Calculated properties

Crystal & System & Functional & Remark & Log10 of the permeability in mol/(m s Pa) (dilute gas, 25 °C, median over 5 cells) & Log10 of the permeability in mol/(m s Pa) (dilute gas, 200 °C, median over 5 cells) & Log10 of the permeability in mol/(m s Pa) (dilute gas, 400 °C, median over 5 cells) & Log10 of the permeability in mol/(m s Pa) (dilute gas, 900 °C, median over 5 cells) \\
\hline
glassy SiO₂ & one CO molecule & transition-state theory on r2SCAN on r2SCAN+rVV10 geometries & not checked against measurements; a learned potential made the glass; uncertain by an order of magnitude or more; a real film may be far more permeable & -33.0 & -26.6 & -23.2 & -19.7 \\